Computed values

compound & case & method & remark & result \\
\hline
reaction Al(CH3CH(CH2)CH3)2(CH3)* → Al(CH3CH(CH2)CH3)(CH3)* + CH3CH(CH2)CH3* on Al-terminated γ-TiAl(110) & - & RPBE//rev-vdW-DF2 & - & energy of the activated complex relative to the reactant in the gas phase 0.29 eV \\
W adatom on free-standing monolayer 2H-WSe2 & - & HSE06 & the same atoms are lower as another defect; such values missed their lab check & double donor level (+/2+) above E_v -0.42 eV; double donor level (+/2+) below E_c 2.50 eV; defect level ε(+2/+1) with respect to the vacuum level -5.90 eV; donor level (0/+) above E_v 0.54 eV; donor level (0/+) below E_c 1.54 eV; defect level ε(+1/0) with respect to the vacuum level -4.94 eV \\
K + Y system (two neutral atoms in free space) & energy: CM frame, scattering: classical, potential: repulsive part, state: lowest found & scalar-relativistic CCSD(T) & not checked against measurements & cross section for momentum transfer at an energy of 100 eV 4.46 Å²; cross section for momentum transfer at an energy of 300 eV 2.57 Å²; cross section for momentum transfer at an energy of 1000 eV 1.26 Å² \\
the reaction Al(Me-amd)(CH3)2* → Al(CH3)2* + Me-amd* on Al/Co-terminated CoAl(110) & Me-amd: N,N'-dimethylacetamidinate & harmonic transition-state theory on RPBE//rev-vdW-DF2 & the barrier may be far too high, as the path may not begin at the reactant's lowest pose & log10 of the reverse reaction rate per site in s⁻¹ at unit coverages and 300 °C 3.8; log10 of the reaction probability per gas-surface collision at 300 °C -14.3 \\